First-principles data

reaction Mo((CH3)3CN)2Cl2* → Mo(CH3C(CH2)(CH3)N)((CH3)3CN)Cl2* + H* on Mo(110) precovered with 9.1 CO per nm², 1.75 nm² surface supercell
functional: optB88-vdW//rev-vdW-DF2
remark: the same calculation in rev-vdW-DF2 missed its lab check on clean surfaces' barriers; the surface itself rearranges; the layer rearranges into a higher form than its reference, and a lower one may exist; any barrier to entering the layer is left out
transition-state energy relative to the gas-phase reactant: -1.50 eV